Cu2Ga2STe3 [C2] was studied in HSE, where its calculated smallest direct gap equals 1.452 eV.
Within vdW-DF, Ag3NbS4 [P-43m] is found to have an energy of formation of -0.62 eV/atom.
B2Ga2Al3P7 [R3m] was studied in r²SCAN, where its lowest optical phonon at the zone centre (negative if imaginary) equals 54.89 cm⁻¹.
Within vdW-DF3-opt1, Ag3Cu [Pm-3m] is found to have a lowest optical phonon at the zone centre (negative if imaginary) of 112.9 cm⁻¹.
W2SeSTe2 [Pm] was studied in rVV10, where its volume equals 23.2 Å³/atom.
Within GGA-PBEsol, SnPb3SSe2Te [Pmm2] is found to have a volume of 28.4 Å³/atom.
Within HSE, Heusler TiCu2Al is found to have a lowest optical phonon at the zone centre (negative if imaginary) of 146.4 cm⁻¹.
Within r2SCAN+SOC, ScZrN [P-6m2] (under biaxial strain of +0.75% in the (11-20) plane) is found to have a volume of 16.1 Å³/atom.
Zr3PtS4Se4 [P3m1] was studied in r2SCAN+D3(BJ), where its energy of formation equals -1.33 eV/atom.
AuC2N3 [Cmcm] was studied in r2SCAN+D3(BJ), where its volume equals 13.7 Å³/atom.
Within r2SCAN+D3(BJ)-ATM+SOC, K4PdPtS4 [Cm] is found to have a volume of 24.4 Å³/atom.
Within MACE-MPA-0 (machine-learned potential), YAgS2 [P2/m] is found to have an energy of formation of -1.35 eV/atom.